DFT results

With rev-vdW-DF2//r²SCAN+rVV10, we obtain for an inhibitor layer of octylphosphonic acid (bound by OctPO3H2 → PC8H18O3* + ½ H2) on bare (110) face of molybdenum (1.54 nm² supercell) (remark: r2SCAN+rVV10 missed its lab check on layers' densities and losses; its electronic state is in doubt) a differential adsorption reaction energy per molecule, 5.9 → 6.5 molecules/nm² (negative = exothermic) of 7.34 eV. With ωB97M-V/SMD//B3LYP-D4, we obtain for the fourth transition state in the aqueous cleavage of the Si-N bond of Si(NH2)3-NHSiH3 (a cluster model of silicon nitride) by OH⁻ with N(CH3)4⁺ (3 further explicit waters, etchant at 1 mol/L, its parts already together, associative path; at this point: H transfer) a Si-N Wiberg bond order (bond to the leaving group) of 0.44, an intrinsic atomic orbital partial charge on the central silicon atom of 1.70 e and an IAO partial charge of the leaving nitrogen atom of -0.96 e. With rev-vdW-DF2, we obtain for atomic C adsorbed on Si-terminated PtSi(011) (axes b < a < c) a Bader charge on the adsorbate (net) of -1.64 e, a change in work function due to adsorption of one adsorbate per 1.58 nm² of -0.04 eV and a wavenumber of the stiffest harmonic adsorbate mode of 787 1/cm. Calculations on MoOCl4 adsorbed on a full inhibitor layer of ethanol (bound by EtOH → C2H5O* + ½ H2; 6.7 per nm²) on bare (110) face of tungsten (1.48 nm² supercell) with transition-state theory on optB88-vdW//r²SCAN+rVV10 (remark: not checked against measurements; each molecule is taken to wait as the bound ion; the adsorbed precursor is ionized, so this holds only at about one per cell; with estimated vibrations) yield an Arrhenius E_a for molecular desorption at 400 °C of 2.03 eV, a log10 of the molecular desorption rate constant in s⁻¹ at 250 °C of -3.0, a log10 of the molecular desorption rate constant in s⁻¹ at 400 °C of 1.4 and a log10 of the molecular desorption rate constant in s⁻¹ at 550 °C of 4.2. Calculations on the reaction CH3O3S* + H* → MeSO3H at a full inhibitor layer of methanesulfonic acid (bound by MeSO3H + OH* → CH3SO3* + H2O; 3.4 per nm²) on amorphous SiO2 film surface with an areal OH density of 4.1/nm² (1.45 nm² supercell) with transition-state theory on optB88-vdW//r²SCAN+rVV10 (remark: r2SCAN+rVV10 missed its lab check on layers' densities and losses; one patch of a glass that a learned potential made; the products lie above the transition state; the slab has a lower form) yield an Arrhenius E_a of the forward reaction at 250 °C of 0.92 eV and a log10 k_fwd (k_fwd in s⁻¹) at 250 °C of 3.3. With r²SCAN+rVV10, we obtain for BMe3 adsorbed on hydroxylated α-Al2O3(0001), with 15.3 bridging OH per nm² (molecular adsorbate, areal density 0.73 nm⁻²) a shortest bond length between an B atom of the adsorbate and an O atom of the surface of 1.70 angstrom, a largest change in d(B–C) from the free to the adsorbed molecule of 0.057 angstrom and a largest change in d(C–H) from the free to the adsorbed molecule of 0.011 angstrom. With PBEsol + Boltzmann transport with a constant mean free path, we obtain for rock-salt yttrium(III) phosphide (No. 225) (crystal structure from r2SCAN) (remark: the same calculation in r2SCAN missed its lab check) an ordinary Hall coefficient R_0 in the weak-field limit at 295 K (negative for electron-like carriers) of -8.74 ×10⁻¹⁰ m³/C. Calculations on C_O point defect in a-HfO2 sandwiched by Ru(0001) contacts (d = 1.3 Å from the electrode's outermost plane, interface 1, 3 Hf + 1 Ru coordination, 10.5×10¹³ cm^-2) with r²SCAN (remark: one site in one model; the defect moves or rebonds away from this site; includes another atom's leaving its site; includes a wider rearrangement of the stack; only its sign was checked against measurements) yield an electron Schottky barrier shift (positive if the effective work function rises) of 0.12 eV. Calculations on an O atom (bonded to 1 In and 3 Zn; 3.60 Å from the defect) at an O vacancy holding one H (charge -1; as H on metal; the missing O was bonded to 2 In and 1 Ga; nearest metals In at 2.0 Å, In at 2.3 Å, Ga at 2.4 Å, Ga at 3.0 Å and Zn at 3.5 Å) in a-In–Ga–Zn–O with cation ratio In:Ga:Zn = 3:1:2 with LAK on r²SCAN geometries (remark: such values missed their lab check; a learned potential made the glass; metals trap two of the electrons, and in HSE06 such forms are almost never as stable as charge +1) yield a ¹⁷O quadrupolar coupling constant C_Q of 2.87 MHz. Calculations on a two-atom system of uncharged Li and Cl in free space (lowest-energy state found, zero impact parameter, as a function of c.m. collision energy) with scalar-relativistic PBE0 (remark: not checked against measurements) yield a r_min(E = 1000 eV) of 0.2298 angstrom and a r_min(E = 3000 eV) of 0.120 angstrom. Calculations on a two-atom system of uncharged B and Mg in free space (lowest electronic state identified) with scalar-relativistic r²SCAN yield a HOMO level at 2.2 Å separation of -4.36 eV. With HSE06 on r²SCAN geometries, we obtain for a Zn atom (bonded to 4 O; 3.66 Å from the defect) at interstitial H (charge +1; as a hydroxyl; nearest metals Zn at 2.4 Å, Zn at 2.5 Å, Zn at 2.7 Å, Ga at 2.9 Å and In at 2.9 Å) in a-In–Ga–Zn–O with cation ratio In:Ga:Zn = 1:3:6 (remark: such values missed their lab check; a learned potential made the glass) a ⁶⁷Zn C_Q of 38.1 MHz. Calculations on the reaction CNH* → CN* + H* on Mo/N-terminated β-Mo2N(001) with harmonic transition-state theory on r²SCAN+rVV10//rev-vdW-DF2 (remark: the same calculation in rev-vdW-DF2 missed its lab check on barriers) yield a base-10 logarithm of the per-site reverse rate constant in s⁻¹ at 300 °C and unit coverages of 2.8. With r²SCAN on HSE06 geometries, we obtain for a complex of C substituting for N and B substituting for Si in beta-trisilicon tetranitride (charge -1, spin 1/2, on the N site with 3 Si at a mean 1.73 Å, about Cs symmetry, nucleus: N with 3 Si at 1.72 to 1.74 Å, 2.92 Å from the atom with the most spin, mean of 2 alike) a ¹⁴N NQCC of -2.27 MHz and a ∫(ρ↑ − ρ↓) dV over the atom's Voronoi cell of 0.012 electrons. With HSE06 on r²SCAN geometries, we obtain for an In atom (bonded to 4 O and 1 H; to 5 O without the defect; 2.32 Å from the defect) at an O vacancy holding two H (charge +2; as one H on metal and a hydroxyl; the missing O was bonded to 4 In; nearest metals In at 2.3 Å, In at 2.3 Å, In at 2.3 Å, In at 2.6 Å and Ga at 3.6 Å) in amorphous InGaZnO4 of low density (5.53 g/cm³) (remark: such values missed their lab check, which had only other elements; a learned potential made the glass) a quadrupole coupling constant C_Q of ¹¹⁵In of 279 MHz. Calculations on Cl_O in amorphous Ga-Zn oxide (Ga:Zn = 1:2) (parent site O, CN = 4: Ga (1.85 Å), Zn (1.97, 2.02, 2.12 Å)) with DD-PBE0 (remark: a learned potential made the glass; not checked against measurements; one site in one model) yield an O vacancy filling energy relative to ½Cl2 (q = 0 empty, q = +1 filled, E_F at the CBM, negative if exothermic) of -1.26 eV and an O vacancy filling energy relative to ½Cl2 (q = +2 empty, q = +1 filled, E_F at the CBM, negative if exothermic) of -2.93 eV. Calculations on F in place of O at the 180° domain wall on (11-20) in R3c LiNbO3 (the Y wall, charge +1, defect at (0.875, 0.25, 0.625) of the non-polar parent's rhombohedral cell, one defect per 82 Å² of wall) with r²SCAN on r²SCAN+rVV10 geometries (remark: not checked against measurements; uncorrected for its images' field, which can attract the wall) yield an E_bind (defect–wall, positive when attractive) of 0.060 eV and a magnitude of the energy change of the defect from one domain to the other of 0.000 eV. Calculations on In substituting for Ge in cristobalite-like germanium(IV) selenide (No. 122) with DD-RSH-CAM (remark: a lower state may be missing; a further charge may be stable; this method missed its lab check) yield a maximum stable charge state of 1 e and a minimum stable charge state of -1 e. With scalar-relativistic r²SCAN, we obtain for an isolated pair of neutral Ba and Re atoms (lowest electronic state found, classical scattering by the repulsive part of the potential, Re striking Ba at rest, by laboratory energy) (remark: not checked against measurements) a −(1/N)(dE/dx)_n at E = 236 eV of 650 eV Å², a −(1/N)(dE/dx)_n at E = 707 eV of 1300 eV Å², a −(1/N)(dE/dx)_n at E = 2356 eV of 2530 eV Å² and a −(1/N)(dE/dx)_n at E = 7068 eV of 4280 eV Å². Calculations on anion-doped polar o-ZrO2 with 3.12% of the anion sites occupied by N and 1.56% of the O sites vacant as charge compensation ((111) film, biaxial misfit strain 0%, Zr32O61N2 computational cell, one domain, axis 1 longest, P defined relative to fluorite and pointing along axis 3) with r²SCAN+rVV10 (remark: not checked against measurements) yield a substrate-clamped piezoelectric constant d33,f in the out-of-plane direction of -1.79 pm/V. Calculations on Ti substituting for Si at the metastable form of the coincidence interface of C54 TiSi2(001) with N-terminated TiN(111) (1 antisite per 1.38 nm², 7:19 surface-cell coincidence, twist 4.2°, TiN strain -3.1% and -3.6%, axes set so that a < b < c) with r²SCAN (remark: this method missed its lab check; an idealized interface, with no sites tried inside the TiN; the clean interface may be only metastable; the fracture surfaces are metastable; the host has moments that may be an artifact; the conductor would break within itself first) yield a change in work of separation per antisite atom from the Rice–Wang model, antisite on the TiSi2 fracture surface, negative for embrittlement of 1.68 eV and a change in work of separation normalised per unit area, antisite on the TiSi2 fracture surface of 0.20 J/m². Calculations on an O atom (bonded to 2 In, 1 Ga and 1 Zn; to 3 In and 1 Zn without the defect; 2.68 Å from the defect) at an O vacancy holding one H (charge -1; as H on metal; the missing O was bonded to 3 In and 1 Zn; nearest metals Zn at 1.8 Å, In at 2.2 Å, In at 2.7 Å, In at 2.8 Å and In at 3.4 Å) in a-In–Ga–Zn–O with cation ratio In:Ga:Zn = 2:1:1 with LAK on r²SCAN geometries (remark: such values missed their lab check; a learned potential made the glass; it may ionize in a larger cell; metals trap two of the electrons, and in HSE06 such forms are almost never as stable as charge +1; the sign means little, as η is near 1) yield a ¹⁷O quadrupolar coupling constant C_Q of 1.86 MHz. Calculations on an O atom (bonded to 3 In and 1 Ga; 3.38 Å from the defect) at interstitial H (charge -1; as a hydroxyl; nearest metals In at 2.6 Å, Ga at 2.7 Å, In at 2.7 Å, In at 3.1 Å and Zn at 3.2 Å) in a-In–Ga–Zn–O with cation ratio In:Ga:Zn = 10:1:1 with r²SCAN (remark: not checked against measurements; a learned potential made the glass; metals trap two of the electrons, and in HSE06 such forms are almost never as stable as charge +1; includes a lasting rearrangement of the glass; without the cell's charged background, about 0.2 eV higher per unit of positive charge; with the core hole its sign may differ) yield an initial-state ΔBE(O 1s) vs. the O mean in the defect-free film of 0.62 eV and an O 1s binding energy shift in the initial-state approximation, relative to the same atom without the defect of 0.39 eV. With HISS, we obtain for a Ni interstitial defect in hexagonal gallium mononitride (spin-polarized, total moment 1 μB at charge state +1 and 0 μB at charge state 0) (remark: this method missed its lab check) a (+/0) defect level above the top of the valence band of 2.90 eV and a (+/0) defect level below the bottom of the conduction band of 1.16 eV.